Calculated properties

RbKAuAs [P21/m] (-1.5% biaxial strain in the (010) plane) was studied in DFT (LDA), where its calculated E_gap equals 0.83 eV.